[r2SCAN meta-GGA] SmGd3Al4O12 (Pm), (12-1) surface: surface energy = 1.6 J m-2
[r2SCAN meta-GGA] (105)-oriented Sr4Zn surface (No. 139): surface energy = 0.5 J m-2